Calculated properties

Q: What does PBE+D3(BJ) give for the (11-20) surface of Cs2SnF6 in P-3m1 (12.6 Å film) (remark: doubtful: it includes the strain energy of another functional's geometry)?
A: The surface energy γ is 0.43 J m-2.

Task: estimate the rigid-ion Morse (force field) result for the (100) surface of Mg2ZnO3 in P21/m (15.3 Å film).
Answer: surface energy γ 2.75 J m-2

Q: What does PET-OMAD-S (machine-learned potential) give for Si3 Ti1 V4(101) in No. 140 (10.6 Å slab)?
A: The surface energy γ is 2.32 J m-2.

Q: What does PET-OMAD-S (machine-learned potential) give for wurtzite ZnTe(11-20) (8.7 Å slab)?
A: The surface energy γ is 0.28 J m-2.
When ZnTe (F-43m) is measured, the surface energy is 0.56 J/m² ((110) face, fracture energy, fracture experiments).

Task: estimate the EAM (force field) result for Ag1 Cu2(10-10) in No. 164 (4.7 Å slab).
Answer: surface energy γ 1.20 J m-2

Task: estimate the PBE result for Se1 Te1 Zn2(11-20) in No. 156 (6.3 Å slab).
Answer: surface energy γ 0.21 J m-2

Q: What does PET-MAD-S 1.6 (machine-learned potential) give for the (100) surface of RhNiAs in P4/nmm (8.9 Å film)?
A: The surface energy γ is 1.58 J m-2.

Task: estimate the PBE result for Al1 N1(110) in No. 225 (10.1 Å slab).
Answer: surface energy γ 3.11 J m-2

Q: What does r2SCAN give for Au1 P1 S4(100) in No. 82 (6.6 Å slab) (remark: doubtful: it includes the strain energy of another functional's geometry)?
A: The surface energy γ is -0.22 J m-2.

Task: estimate the PBEsol result for Ca2 N1(11-20) in No. 166 (8.9 Å slab).
Answer: surface energy γ 0.90 J m-2

Task: estimate the PBEsol result for B1 LiCl(001) (10.2 Å slab).
Answer: surface energy γ 0.17 J m-2

Task: estimate the PBE result for Hf1 O4 Zr1(100) in No. 59 (5.4 Å slab) (remark: doubtful: it includes the strain energy of another functional's geometry).
Answer: surface energy γ 1.76 J m-2

Q: What does PBEsol give for the (11-20) surface of GaBN2 in P3m1 (5.7 Å film)?
A: The surface energy γ is 0.38 J m-2.

Task: estimate the PBEsol result for Nb1 O4 Ti1(010) in No. 65 (6.8 Å slab).
Answer: surface energy γ 0.61 J m-2

Q: What does LDA give for O4 W1 Zn1(001) in No. 13 (9.9 Å slab) (remark: doubtful: it includes the strain energy of another functional's geometry)?
A: The surface energy γ is 1.51 J m-2.

Q: What does PET-OMat-S (machine-learned potential) give for Ge1 Si1 W2(11-20) in No. 187 (9.4 Å slab)?
A: The surface energy γ is 1.94 J m-2.

Q: What does PBE give for Al1 In1 O4 Zn1(11-20) in No. 160 (4.9 Å slab)?
A: The surface energy γ is 1.12 J m-2.

Task: estimate the PET-OMAD-S (machine-learned potential) result for the (001) surface of Ti2NbN3 in I4/mmm (6.4 Å film).
Answer: surface energy γ 1.34 J m-2

Q: What does SevenNet-l3i5 (machine-learned potential) give for the (110) surface of rock-salt PbSe in Fm-3m (10.9 Å film)?
A: The surface energy γ is 0.38 J m-2.

Task: estimate the PBE result for O4 Ti1 Zr1(100) in No. 119 (3.9 Å slab).
Answer: surface energy γ 0.55 J m-2

Task: estimate the PET-MAD-S 1.6 (machine-learned potential) result for the (10-10) surface of IrPt in R-3m (4.0 Å film).
Answer: surface energy γ 2.14 J m-2

Task: estimate the PBEsol result for the (010) surface of ZrTiSi4 in P21/m (7.3 Å film) (remark: doubtful: it includes the strain energy of another functional's geometry).
Answer: surface energy γ 1.79 J m-2

Task: estimate the PBE result for the (010) surface of Au2O3 in Fdd2 (12.8 Å film) (remark: doubtful: it includes the strain energy of another functional's geometry).
Answer: surface energy γ 1.10 J m-2

Task: estimate the LDA result for Ca1 Cl1 Mo1 S2(100) in No. 119 (3.8 Å slab).
Answer: surface energy γ 0.83 J m-2